Calculated properties

## niobium ditelluride, two-dimensional crystal
r2SCAN results
work function: 5.17 eV

## TiSSe, two-dimensional crystal, strained -1.2% along both in-plane axes
PBE results
remark: doubtful
work function: 5.47 eV